First-principles data

Task: estimate the r2SCAN+rVV10 with HSE06 band edges result for As on the Se site in tetragonal La10Se19 (P42/n, #86) (8g site at (0.07, 0.61, 0.75)) (remark: further charges may be stable).
Answer: (+1/-1) transition level above the valence band 0.30 eV and (+1/-1) transition level below the conduction band 0.75 eV